formula; symmetry; case; functional; calculated band gap E_g [eV]; lab value
Mg3Zn2Te5; I-4m2; +2.25% uniaxial strain along [001]; HSE12s; 2.63; -
Mg2Zn2STe3; #25; -; hybrid DFT (HSE06); 2.03; -
GeSiC; P3m1; at 9 GPa; DFT (r2SCAN); 0.00; -
Ti2Mo2Se5Te3; #156; constrained to the W2Mo2Se5Te3 lattice; DFT (LDA); 0.00; -
wurtzite GaN; #186; -; evGW0@r2SCAN; 3.46; band gap = 3.5 eV (2H, 2 K, gap at Gamma)
ZrAl2; #191; -3% uniaxial strain parallel to [1-100]; hybrid DFT (HSE06); 0.00; unstrained ZrAl2 (P63/mmc): band gap = 0 eV (a metal, no gap)
RuPd2PtGe2; #115; -; PBEsol+DMFT; 0.00; -
Hf6Nb2VIn3; Cmmm; -; DFT (r2SCAN); 0.00; -
Rb2HOBr; #11; -; optPBE-vdW; 3.37; -
Ca2IrH5; I4mm; -; hybrid DFT (HSE06); 1.58; -
ordered Sc0.5Al0.5N; #123; at p = 2 GPa; DFT (LDA); 0.59; -
Ag2InAlS2Se2; P1; -; hybrid DFT (HSE06); 1.91; -